First-principles data

[LDA] rhombohedral K3Na3Sb2AsH3 (R3) (remark: doubtful): ⟨ε_∞⟩ = 6.090, polarization-averaged long-wavelength refractive index = 2.468
[GAM] triclinic CaMgTl2BrCl5 (P1), at 4 GPa: ⟨ε_∞⟩ = 3.796, polarization-averaged long-wavelength refractive index = 1.948
[GGA-PBEsol] KIrS2 (P3m1) (remark: doubtful): ⟨ε_∞⟩ = 8.875, polarization-averaged long-wavelength refractive index = 2.979
[r²SCAN] La4O2TeS3 (Cm): ⟨ε_∞⟩ = 6.321, polarization-averaged long-wavelength refractive index = 2.514